Formula  Symmetry  Case  Functional  Result
monoclinic BaSb3  P21/c  at 2 GPa  r²SCAN  calculated band gap 0.54 eV
orthorhombic PbHgS2  Amm2  at 4 GPa  r2SCAN+rVV10  density of states within about 0.2 eV of the Fermi level 0.218 states/eV per atom; mean Fermi velocity 5.198 10⁵ m/s
orthorhombic CaYAg2Ga4  Amm2  -4.5% uniaxial strain along [100]  r²SCAN  volume 19.2 Å³/atom
trigonal PtAg3Au3In5  P3m1  -  HSEsol  volume 21.0 Å³/atom
orthorhombic Ba2Pd3O5  Cmmm  at 10 GPa  r²SCAN  volume 14.5 Å³/atom
orthorhombic Ru3Al2B2  Cmmm  -  r2SCAN+SOC  formation energy -0.51 eV/atom
Ti4Al3  P6/mmm  -1% uniaxial strain along [11-20]  HSE  volume 16.0 Å³/atom
orthorhombic TaSe5  Cmcm  +0.5% biaxial strain in the (100) plane  rVV10  volume 25.9 Å³/atom
orthorhombic GeN  Pnnm  -  WC  calculated smallest direct gap 0.865 eV
orthorhombic HgGeSe  Pmn21  +1.2% biaxial strain in the (001) plane  DFT-LDA  volume 24.2 Å³/atom
Ta2Nb2Cr6CoNi  P2/m  -  r²SCAN  lattice constant a 4.956 Å; lattice constant b 4.728 Å; lattice constant c 6.858 Å; density 10.12 g/cm³; mean distance to the nearest neighbour 2.519 Å; β of the conventional cell 93.54 °
orthorhombic PdGe2  Cmce  +4.5% uniaxial strain along [001], other dimensions held  HSE  density of states within about 0.4 eV of the Fermi level 0.317 states/eV per atom; energy relative to the unstrained cell 18.95 meV/atom; uniaxial stress, positive in tension 7.256 GPa